At the r2SCAN meta-GGA level, an In atom (neighbours O at 2.08, 2.09, 2.12 and 2.23 Å; H at 1.84 Å; nearest metal Zn at 2.92 Å; 1.84 Å from the defect) at interstitial H (charge -1; as H on metal; nearest metals In at 1.8 Å, In at 1.9 Å, Zn at 2.8 Å, Zn at 3.0 Å and Zn at 3.3 Å) in amorphous InGaZnO4 of low density (5.24 g/cm³) (remark: not checked against measurements; a learned potential made the glass; usually not the lowest form at this charge; includes a lasting rearrangement of the glass; without the cell's charged background, about 0.2 eV higher per unit of positive charge; with the core hole its sign may differ) shows an initial-state In 1s binding-energy shift (relative to its element's mean in the defect-free film) of -0.39 eV and an initial-state In 1s binding-energy shift (relative to the same atom without the defect) of -0.18 eV.